Simulation summary

Compound, Space group, System, Method, Formation energy E_f [eV]
Ti6RuCu5, Cm, "neutral Ru-on-Cu antisite (site 3 of 3), 36-atom cell, from the pure elements", r²SCAN, -0.12
Nb5C4N, R-3m, "neutral N_C (site 2 of 2), 40-site supercell, all Δμ = 0 relative to the elemental phases", GGA-PBEsol, -1.22